Calculated properties

Compound & Space group & Functional & Volume [Å³/atom] \\
\hline
Ti$_4$NO & I4$_1$md & SevenNet-0 (machine-learned potential) & 12.5 \\
Al2InGaP3Sb & Amm2 & GFN1-xTB (tight binding) & 23.4 \\
Ta3Nb5N6 & Amm2 & HSEsol & 11.5 \\
In$_2$BiSbO$_4$ & P2/m & DFT-r2SCAN & 16.3 \\
titanium arsenide (TiAs) & P2$_1$3 & DFT-PBEsol & 15.5 \\
RhCu$_5$ & Cmmm & DFT-PBEsol & 11.8 \\
V3W2Mo3 & Immm & r2SCAN+SOC & 14.7 \\
Al$_2$SnIBr$_5$ & P1 & HSE06+D3 & 36.6 \\